compound & symmetry & theory & strain ε of the layer when freed from the bulk [%] & bulk layer spacing d [Å] & shortest interlayer contact [Å] \\
\hline
Na2PdCl6 & No. 148 & r2SCAN+rVV10 & -0.4 & 5.37 & 3.45 \\
Mg(OH)Cl & No. 186 & r2SCAN+rVV10 & 0.0 & 5.13 & 2.61 \\
GeSbTe3 & No. 160 & r2SCAN+rVV10 & -0.3 & 10.30 & 3.84 \\
Ca3Ag2Sn2P4 & No. 164 & r2SCAN+rVV10 & 0.0 & 16.96 & 3.83 \\